DFT results

crystal & case & method & remark & result \\
\hline
non-crystalline InGaZnO4 & H atom (neighbours Zn at 1.69 Å (which has 4 O), Ga at 2.18 Å (4 O); nearest O at 2.23 and 2.27 Å) at interstitial H (charge 0; as H on metal; nearest metals Zn at 1.7 Å, Ga at 2.2 Å, Zn at 2.8 Å, Ga at 2.8 Å and Ga at 3.0 Å) & r²SCAN & a learned potential made the glass; this form is never the stable one in HSE06 & isotropic hyperfine coupling a_iso(¹H) 820 MHz; ¹H hyperfine coupling tensor principal component (smallest in magnitude) 818 MHz; middle eigenvalue of the ¹H hyperfine matrix (ordered by magnitude) 821 MHz; principal ¹H hyperfine coupling constant of greatest magnitude 823 MHz \\
amorphous In-Ga-Zn oxide (In:Ga:Zn = 5:1:6) & H atom (neighbours Zn at 1.67 Å (which has 3 O), Zn at 1.73 Å (4 O); nearest O at 2.38 and 2.52 Å) with the most spin in its sphere at interstitial H (charge 0; as H on metal; nearest metals Zn at 1.7 Å, Zn at 1.7 Å, In at 3.0 Å, Ga at 3.3 Å and Zn at 3.7 Å) & HSE06 on r2SCAN geometries & a learned potential made the glass; the structure isn't a minimum in HSE06; this form is never the stable one in HSE06 & isotropic hyperfine coupling a_iso(¹H) 671 MHz; ¹H hyperfine coupling tensor principal component (smallest in magnitude) 668 MHz; middle eigenvalue of the ¹H hyperfine matrix (ordered by magnitude) 669 MHz; principal ¹H hyperfine coupling constant of greatest magnitude 674 MHz \\
amorphous In-Ga-Zn oxide (In:Ga:Zn = 1:3:6) & H atom (neighbours Zn at 1.59 Å (which has 3 O), Zn at 1.73 Å (4 O), Ga at 2.13 Å (3 O); nearest O at 2.43 and 2.59 Å) at an O vacancy holding one H (charge 0; as H on metal; the missing O was bonded to 1 Ga and 2 Zn; nearest metals Ga at 1.7 Å, Zn at 1.8 Å, Zn at 2.2 Å, Zn at 2.6 Å and Ga at 3.2 Å) & HSE06 on r2SCAN geometries & not checked against measurements; a learned potential made the glass; this form is never the stable one in HSE06 & isotropic hyperfine coupling a_iso(¹H) 204 MHz; ¹H hyperfine coupling tensor principal component (smallest in magnitude) 199 MHz; middle eigenvalue of the ¹H hyperfine matrix (ordered by magnitude) 201 MHz; principal ¹H hyperfine coupling constant of greatest magnitude 210 MHz \\
a-Ga-Zn-O (cation ratio Ga:Zn = 5:1) & H atom (neighbours Ga at 1.59 Å (which has 3 O), Ga at 1.90 Å (5 O); nearest O at 2.58 and 2.66 Å) at an O vacancy holding one H (charge 0; as H on metal; the missing O was bonded to 3 Ga; nearest metals Ga at 1.8 Å, Ga at 2.0 Å, Ga at 2.1 Å, Ga at 3.2 Å and Ga at 3.4 Å) & r²SCAN & not checked against measurements; a learned potential made the glass; it may ionize in a larger cell; this form is never the stable one in HSE06 & isotropic hyperfine coupling a_iso(¹H) 42.8 MHz; ¹H hyperfine coupling tensor principal component (smallest in magnitude) 33.8 MHz; middle eigenvalue of the ¹H hyperfine matrix (ordered by magnitude) 35.9 MHz; principal ¹H hyperfine coupling constant of greatest magnitude 58.6 MHz \\
amorphous In-Ga-Zn oxide (In:Ga:Zn = 1:1:2) & H atom (neighbours Ga at 1.66 Å (which has 4 O), In at 2.17 Å (4 O); nearest O at 2.38 and 2.51 Å) at an O vacancy holding one H (charge 0; as H on metal; the missing O was bonded to 2 Ga and 1 Zn; nearest metals Ga at 1.9 Å, Zn at 2.5 Å, Ga at 2.7 Å, Zn at 3.1 Å and Zn at 3.2 Å) & r²SCAN & not checked against measurements; a learned potential made the glass; this form is never the stable one in HSE06 & isotropic hyperfine coupling a_iso(¹H) 17.4 MHz; ¹H hyperfine coupling tensor principal component (smallest in magnitude) 15.6 MHz; middle eigenvalue of the ¹H hyperfine matrix (ordered by magnitude) 15.7 MHz; principal ¹H hyperfine coupling constant of greatest magnitude 21.0 MHz \\
amorphous 3:1:2 indium-gallium-zinc oxide & H atom (neighbours Zn at 1.75 Å (which has 4 O), Zn at 1.90 Å (4 O); nearest O at 2.20 and 2.38 Å) with the most spin in its sphere at interstitial H (charge 0; as H on metal; nearest metals Zn at 1.7 Å, Zn at 1.9 Å, In at 2.7 Å, Ga at 3.1 Å and In at 3.3 Å) & r²SCAN & a learned potential made the glass; the structure isn't a minimum in HSE06; this form is never the stable one in HSE06 & isotropic hyperfine coupling a_iso(¹H) 824 MHz; ¹H hyperfine coupling tensor principal component (smallest in magnitude) 821 MHz; middle eigenvalue of the ¹H hyperfine matrix (ordered by magnitude) 824 MHz; principal ¹H hyperfine coupling constant of greatest magnitude 826 MHz \\
amorphous 1:3:2 indium-gallium-zinc oxide & H atom (neighbours Zn at 1.65 Å (which has 3 O), Zn at 1.82 Å (4 O), In at 2.43 Å (5 O); nearest O at 2.50 and 2.65 Å) at an O vacancy holding one H (charge 0; as H on metal; the missing O was bonded to 1 In, 1 Ga and 1 Zn; nearest metals Zn at 1.8 Å, Ga at 1.8 Å, In at 2.5 Å, Ga at 3.1 Å and Zn at 3.2 Å) & r²SCAN & not checked against measurements; a learned potential made the glass; this form is never the stable one in HSE06 & isotropic hyperfine coupling a_iso(¹H) 116 MHz; ¹H hyperfine coupling tensor principal component (smallest in magnitude) 112 MHz; middle eigenvalue of the ¹H hyperfine matrix (ordered by magnitude) 113 MHz; principal ¹H hyperfine coupling constant of greatest magnitude 123 MHz \\
amorphous In-Ga-Zn oxide (In:Ga:Zn = 4:1:1) & H that isn't a hydroxyl's at an O vacancy holding one H (charge 0; with one electron trapped on metals) & r²SCAN & not checked against measurements; a learned potential made the glass; such forms are almost never the stable ones; most sites may ionize in a larger cell; some sites aren't minima in HSE06; some sites ionize in HSE06 & A_iso(¹H) (avg. of 7 sites) 36 MHz; lowest isotropic hyperfine constant of ¹H across 7 sites 9 MHz; isotropic ¹H HFCC (max. of 7 sites) 97 MHz; 1σ(A_iso) for ¹H over 7 sites 31 MHz \\
amorphous 1:1:4 indium-gallium-zinc oxide & H that isn't a hydroxyl's at interstitial H (charge 0; with a neutral H atom or a hole on O) & HSE06 on r2SCAN geometries & a learned potential made the glass; such forms are almost never the stable ones; most sites ionize in HSE06 & A_iso(¹H) (avg. of 8 sites) 792 MHz; lowest isotropic hyperfine constant of ¹H across 8 sites 597 MHz; isotropic ¹H HFCC (max. of 8 sites) 1050 MHz; 1σ(A_iso) for ¹H over 8 sites 160 MHz \\
a-In-Zn-O (cation ratio In:Zn = 1:3) & H atom (neighbours Zn at 1.70 Å (which has 2 O), Zn at 1.71 Å (3 O); nearest O at 2.91 and 2.93 Å) at an O vacancy holding two H (charge +1; as two H on metals; the missing O was bonded to 4 Zn; nearest metals Zn at 1.7 Å, Zn at 2.0 Å, Zn at 2.5 Å, Zn at 3.2 Å and Zn at 3.5 Å) & LAK on r2SCAN geometries & a learned potential made the glass; the structure isn't a minimum in HSE06; this form is never the stable one in HSE06 & isotropic hyperfine coupling a_iso(¹H) 21.1 MHz; ¹H hyperfine coupling tensor principal component (smallest in magnitude) 19.0 MHz; middle eigenvalue of the ¹H hyperfine matrix (ordered by magnitude) 21.1 MHz; principal ¹H hyperfine coupling constant of greatest magnitude 23.2 MHz \\
non-crystalline Ga2O3 & H atom (neighbours Ga at 1.77 Å (which has 4 O), Ga at 1.94 Å (4 O); nearest O at 1.54 and 2.28 Å) at interstitial H (charge 0; as H on metal; nearest metals Ga at 1.8 Å, Ga at 1.9 Å, Ga at 2.4 Å, Ga at 2.9 Å and Ga at 3.0 Å) & HSE06 on r2SCAN geometries & a learned potential made the glass; the structure isn't a minimum in HSE06; this form is never the stable one in HSE06 & isotropic hyperfine coupling a_iso(¹H) 841 MHz; ¹H hyperfine coupling tensor principal component (smallest in magnitude) 832 MHz; middle eigenvalue of the ¹H hyperfine matrix (ordered by magnitude) 838 MHz; principal ¹H hyperfine coupling constant of greatest magnitude 853 MHz \\